Calculated properties

According to r²SCAN, InGa<sub>2</sub>SbAs<sub>2</sub> in No. 8 has a mean bond length between the Sb site and its 4 nearest neighbours of 2.680 Å.
At the GGA-PBEsol level, Na<sub>2</sub>PdClBr<sub>3</sub> in No. 38 (remark: doubtful) shows a harmonic mean of the directional hole effective masses of 1.962 m_e.
At the mBJ level, HfZr<sub>2</sub>GeO<sub>8</sub> in No. 35 shows a theoretical band gap of 3.98 eV.
According to PET-OMAD-S (machine-learned potential), Mg<sub>2</sub>RuH<sub>6</sub> in No. 225 has a volume of 7.9 A^3/atom.